| Compound | Symmetry | Case | Functional | Remark | Result |
|---|---|---|---|---|---|
| C | Fd-3m, cubic | substitutional aluminum impurity neighboring a substitutional magnesium impurity, charge +1, spin 1, about C3v symmetry, nucleus: C with 4 C at 1.49 to 1.55 Å, 1.49 Å from the atom with the most spin, mean of 3 alike | DD-PBE0 on HSE06 geometries | - | ¹³C Fermi contact term a -7.42 MHz; dipolar ¹³C hyperfine coupling constant T (A∥ = a_iso + 2T) 0.80 MHz; net spin within the atom's Voronoi cell -0.001 electrons |
| 3C-SiC | - | silicon antisite on the carbon site, 3C polytype, charge +1, spin 1/2, about Cs symmetry, nucleus: C with 4 Si at 1.88 to 1.89 Å, 3.12 Å from the atom with the most spin | HSE06 | - | ¹³C Fermi contact term a 4.67 MHz; dipolar ¹³C hyperfine coupling constant T (A∥ = a_iso + 2T) 4.02 MHz; net spin within the atom's Voronoi cell 0.036 electrons; integrated s spin density inside the atomic PAW sphere 0.001 electrons; net p-electron spin within the atom's projector augmented-wave sphere 0.021 electrons |
| HfZrO4 | Pc | Al on Zr's site next to C on O's site, polar orthorhombic phase, Hf and Zr in alternate (001) planes, charge 0, spin 1/2, on the O site with 1 Hf and 2 Zr at a mean 2.11 Å, about C1 symmetry, nucleus: C with 1 O at 1.48 Å, 1 Al at 1.94 Å and 1 Hf at 2.31 Å, part of the defect and with the most spin | r2SCAN on HSE06 geometries | in a test radical the isotropic part was over 25% off the all-electron value | ¹³C Fermi contact term a 154 MHz; dipolar ¹³C hyperfine coupling constant T (A∥ = a_iso + 2T) 69.9 MHz |
| sinoite (Si2N2O) | - | carbon-on-nitrogen substitution neighboring a nitrogen antisite on the oxygen site, charge +1, spin 1/2, about C1 symmetry, nucleus: C with 1 N at 1.48 Å and 3 Si at 1.83 to 2.02 Å, part of the defect, 1.48 Å from the atom with the most spin | HSE06 | - | ¹³C Fermi contact term a 6.18 MHz; dipolar ¹³C hyperfine coupling constant T (A∥ = a_iso + 2T) 28.2 MHz; net spin within the atom's Voronoi cell 0.277 electrons; integrated s spin density inside the atomic PAW sphere 0.006 electrons; net p-electron spin within the atom's projector augmented-wave sphere 0.139 electrons |